Computed values

crystal  symmetry  system  method  remark  result
beta-Ga2O3  C2/m  arsenic dopant on an oxygen site, charge +2, spin 1/2, on the O site with 3 Ga at a mean 1.91 Å, about C1 symmetry, nucleus: As with 1 O at 1.83 Å and 2 Ga at 2.31 to 2.48 Å, part of the defect and with the most spin  DD-PBE0 on HSE06 geometries  this charge is never the stable one  quadrupole coupling eQVzz/h of ⁷⁵As -342 MHz; net spin on the atom (in its Voronoi cell) 0.565 electrons
amorphous GaZnO_x (Ga/Zn = 2/1)  -  O atom (bonded to 3 Ga and 1 Zn at 1.82 to 2.25 Å), defect-free quenched configuration #2  r²SCAN  such values missed their lab check; a learned potential made the glass  quadrupole coupling C_Q of ¹⁷O -3.51 MHz; field-gradient asymmetry η 0.77
amorphous In-Ga-Zn oxide (In:Ga:Zn = 1:3:6)  -  O atom (bonded to 2 In, 1 Ga and 1 Zn; 3.40 Å from the defect) at an O vacancy holding one H (charge -1; as H on metal; the missing O was bonded to 1 In, 1 Ga and 1 Zn; nearest metals Ga at 2.1 Å, Zn at 2.3 Å, Zn at 3.1 Å, In at 3.4 Å and Zn at 3.5 Å)  HSE06 on r²SCAN geometries  such values missed their lab check; a learned potential made the glass; it may ionize in a larger cell; metals trap two of the electrons, and in HSE06 such forms are almost never as stable as charge +1  quadrupole coupling C_Q of ¹⁷O 4.39 MHz
tetragonal (P42/nmc) HfO2 with Si on 6.25% of the cation sites and uncompensated vacancies on 1.56% of the O sites  -  stress-free, one quasi-random Hf30Si2O63 cell  r²SCAN+rVV10  the tetragonal cell is distorted, and is tetragonal only on average  effective coordination number of Si 4.0; mean bond length of Si 1.670 Å; effective coordination number of Hf 6.4; mean bond length of Hf 2.125 Å; effective coordination number of O 3.0; mean bond length of O 2.065 Å